{"formula": "Mn2FeAl", "sg": "P4mm", "xc": "DFT-r2SCAN", "CIE 1976 lightness": 77, "CIELAB a*": 4, "CIE 1976 b* coordinate": -1, "chroma in the CIE L*a*b* colour space": 5}
{"formula": "CoRhGa₂", "sg": "Fm-3m", "xc": "DFT-r2SCAN", "unscreened intraband plasma energy [eV]": 4.88, "ħω of the lowest plasmon [eV]": 19.61, "plasmonic quality factor −ε1/ε2 at 633 nm": 0.23, "solar absorptance of an opaque sample [%]": 45, "daylight transmittance of a 10 nm film [%]": 27, "average interband dielectric loss factor ε″ over the 800–2500 nm band": 17}
{"formula": "Sc4Pd2AgZn", "sg": "R-3m", "xc": "DFT-r2SCAN", "interband imaginary permittivity ε″ at 0.5 eV": 71, "interband imaginary permittivity ε″ at 0.75 eV": 18, "interband imaginary permittivity ε″ at 1 eV": 9.1, "interband imaginary permittivity ε″ at 1.25 eV": 5.7, "interband imaginary permittivity ε″ at 1.5 eV": 6.9, "interband imaginary permittivity ε″ at 2 eV": 5.1}
{"formula": "MnFeTi₂O₆", "sg": "P1", "xc": "r2SCAN+U", "energy above the convex hull [meV atom⁻¹]": 0.0, "mass per unit volume [g/cc]": 4.66}
{"formula": "K₃Na₃SnBr₈", "sg": "R-3m", "xc": "r2SCAN+rVV10", "average electron effective mass [m_e]": 0.77}
{"formula": "Sr2Ir2Ge", "sg": "C2/c", "xc": "DFT-r2SCAN", "real part ε1 of the complex permittivity for 633 nm light": 6.7, "ε″(633 nm)": 15}
{"formula": "YSc₂Au₄Zn", "sg": "R-3m", "xc": "DFT-r2SCAN", "distance between the nearest gold and zinc atoms [angstrom]": 2.69, "distance between the nearest scandium and gold atoms [angstrom]": 2.79, "distance between the nearest yttrium and gold atoms [angstrom]": 3.05}
{"formula": "MnNiPtIn", "sg": "F-43m", "xc": "DFT-r2SCAN", "formation energy from the elements [eV/atom]": -0.40}
{"formula": "Zr₂Ni₃AuAl₂", "sg": "P3m1", "xc": "DFT-r2SCAN", "Zr 4d orbital occupancy per atom": 3.1, "EF-referenced center of mass of the occupied Zr 4d partial DOS [eV]": -2.47, "Ni 3d orbital occupancy per atom": 8.8, "EF-referenced center of mass of the occupied Ni 3d partial DOS [eV]": -2.11, "Au 5d orbital occupancy per atom": 9.5, "EF-referenced center of mass of the occupied Au 5d partial DOS [eV]": -5.82}
{"formula": "Sr2In3Sn", "sg": "Cm", "xc": "DFT-r2SCAN", "elastic shear modulus [GPa]": 20.0, "Young's modulus of elasticity [GPa]": 51.2, "transverse contraction ratio": 0.28, "mass per unit volume [g/cc]": 5.84, "K [GPa]": 38.8, "universal anisotropic index": 0.82}
{"formula": "RhTaO₄", "sg": "Cmmm", "xc": "DFT-HSE06", "theoretical lowest direct bandgap [eV]": 1.21, "theoretical band gap with SOC [eV]": 1.27, "theoretical direct band gap with SOC [eV]": 1.27}
{"formula": "Ca₃Rh₂Ga₃", "sg": "Pnma", "xc": "DFT-r2SCAN", "g(EF) [per eV per atom]": 0.49}
{"formula": "Rb2VF6", "sg": "Immm", "xc": "r2SCAN+U", "magnetic polarization J [T]": 0.075}
{"formula": "TlAlV₂O₈", "sg": "C2/m", "xc": "DFT-r2SCAN", "average electron effective mass [m_e]": 2.50}
{"formula": "SrPdInGa", "sg": "R3m", "xc": "DFT-r2SCAN", "principal component of the electric field gradient at the strontium site [×10²¹ V/m²]": -3.27, "EFG asymmetry parameter η at the Sr site": 0.00, "modulus of the strontium nuclear quadrupole coupling e²Qq/h [MHz]": 24.1, "max. NQR freq. (Sr) [MHz]": 4.02, "principal component of the electric field gradient at the palladium site [×10²¹ V/m²]": 7.68, "EFG asymmetry parameter η at the Pd site": 0.00}
{"formula": "SrBiSbO6", "sg": "P-31c", "xc": "DFT-r2SCAN", "principal component of the electric field gradient at the strontium site [×10²¹ V/m²]": -2.64, "EFG asymmetry parameter η at the Sr site": 0.00, "modulus of the strontium nuclear quadrupole coupling e²Qq/h [MHz]": 19.5, "max. NQR freq. (Sr) [MHz]": 3.24, "principal component of the electric field gradient at the bismuth site [×10²¹ V/m²]": 14.1, "EFG asymmetry parameter η at the Bi site": 0.00}
{"formula": "La₃ONSe₂", "sg": "C2/m", "xc": "DFT-r2SCAN", "electron effective mass along [010] [m_e]": 0.48, "me* (16° from [101]) [m_e]": 1.6, "me* (10° from [10−1]) [m_e]": 2.2}
{"formula": "SmMgPd", "sg": "P-62m", "xc": "DFT-r2SCAN", "bandwidth of hyperbolic dispersion [eV]": 0.00, "average interband dielectric loss factor ε″ over the 800–2500 nm band": 41}
{"formula": "Ag₆CuSe₄", "sg": "I-42m", "xc": "DFT-r2SCAN", "interband imaginary permittivity ε″ at 0.5 eV": 11, "interband imaginary permittivity ε″ at 0.75 eV": 8.1, "interband imaginary permittivity ε″ at 1 eV": 4.5, "interband imaginary permittivity ε″ at 1.25 eV": 3.9, "interband imaginary permittivity ε″ at 1.5 eV": 3.9, "interband imaginary permittivity ε″ at 2 eV": 4.6}
{"formula": "ZrTi₂NiPd₃As₄", "sg": "Pm", "xc": "DFT-r2SCAN", "ħω_p [eV]": 0.78, "rms Fermi velocity ⟨v_F²⟩^(1/2) [×10⁵ m/s]": 1.60, "λ × ρ0 [×10⁻¹⁶ Ω m²]": 141, "minimum plasma energy ħω_p [eV]": 0.51, "maximum plasma energy ħω_p [eV]": 0.99, "ρλ product along the best axis [×10⁻¹⁶ Ω m²]": 86.7}
{"formula": "FrLiZnS₂", "sg": "I-4m2", "xc": "DFT-r2SCAN", "distance between the nearest lithium and sulfur atoms [angstrom]": 2.41, "distance between the nearest zinc and sulfur atoms [angstrom]": 2.41, "distance between the nearest francium and sulfur atoms [angstrom]": 3.70}
{"formula": "SrErF5", "sg": "C2/c", "xc": "r2SCAN shifted to the HSE06 gap", "remark": "4f levels left out", "energy at which direct absorption first reaches 1 per micrometre [eV]": 9.72, "theoretical absorption onset energy minus bandgap [eV]": 0.17, "energy at which direct absorption first reaches 10 per micrometre [eV]": 10.61, "coefficient of direct absorption for 589 nm light [per μm]": 0.00, "maximum theoretical PV efficiency for a 0.5-micrometer-thick absorber (direct absorption only) [%]": 0.0}
{"formula": "La₃RhGa₃Ge₂", "sg": "P-62m", "xc": "DFT-r2SCAN", "mean atoms-in-molecules (AIM) charge on La [e]": 1.40, "mean atoms-in-molecules (AIM) charge on Rh [e]": -1.12, "mean atoms-in-molecules (AIM) charge on Ga [e]": -0.14, "mean atoms-in-molecules (AIM) charge on Ge [e]": -1.33}
{"formula": "Mg5Rh", "sg": "C2/m", "xc": "DFT-r2SCAN", "V/N [A^3/atom]": 19.4}
{"formula": "BaRhBiSb", "sg": "Cmcm", "xc": "r2SCAN+rVV10", "CIE 1976 lightness": 74, "CIELAB a*": -5, "CIE 1976 b* coordinate": 7, "chroma in the CIE L*a*b* colour space": 8}
{"formula": "Li₂PuZr₂S₆", "sg": "C2/m", "xc": "DFT-r2SCAN", "distance between the nearest lithium and sulfur atoms [angstrom]": 2.58, "distance between the nearest zirconium and sulfur atoms [angstrom]": 2.58, "distance between the nearest plutonium and sulfur atoms [angstrom]": 2.75}
{"formula": "InTiS₂", "sg": "C2/m", "xc": "DFT-r2SCAN", "interband imaginary permittivity ε″ at 3 eV": 6.7, "interband imaginary permittivity ε″ at 5 eV": 8.5}
{"formula": "KPmSe₂", "sg": "R-3m", "xc": "r2SCAN+rVV10", "formation energy from the elements [eV/atom]": -2.04}
{"formula": "CaScAgSn", "sg": "F-43m", "xc": "DFT-r2SCAN", "distance between the nearest calcium and silver atoms [angstrom]": 3.13, "distance between the nearest calcium and tin atoms [angstrom]": 3.13, "distance between the nearest scandium and silver atoms [angstrom]": 3.13}
{"formula": "PdPt₇Bi₂As₂", "sg": "I4/mmm", "xc": "DFT-r2SCAN", "formation energy from the elements [eV/atom]": -0.25}
{"formula": "La₄YS₅", "sg": "I4/m", "xc": "DFT-r2SCAN", "g(EF) [per eV per atom]": 0.56}
{"formula": "TlCrTeO₆", "sg": "P-31c", "xc": "DFT-r2SCAN", "formation energy from the elements [eV/atom]": -1.42}